Simulation summary

1. the Σ33 (441)[1-10] symmetric tilt grain boundary in bcc Ta: RPBE (remark: the same calculation in r2SCAN missed its lab check; may depend on the cell's size) γGB 1.207 J m⁻²
2. a-InGaZnO4 (cooling rate 270 K/ps), In atom (bonded to 5 O; 2.97 Å from the defect) at an O vacancy holding one H (charge -1; as H on metal; the missing O was bonded to 2 In and 2 Ga; nearest metals Ga at 2.1 Å, In at 2.4 Å, Ga at 2.4 Å, In at 2.8 Å and In at 3.2 Å): HSE06 on r2SCAN geometries (remark: such values missed their lab check, which had only other elements; a learned potential made the glass; it may ionize in a larger cell; metals trap two of the electrons, and in HSE06 such forms are almost never as stable as charge +1; includes a lasting rearrangement of the glass) ¹¹⁵In quadrupole coupling C_Q (eQV_zz/h) 236 MHz